DFT results

Crystal & Space group & System & Method & Remark & Charge-state -4 formation energy (E_F at the VB maximum) [eV] \\
\hline
tetragonal TiCu2Rb2S4 & P42/mcm, no. 132 & missing Ti atom (VTi), at the allowed chemical potentials that minimize its formation energy & r2SCAN with HSE06 band edges & further charges may be stable & 10.63 \\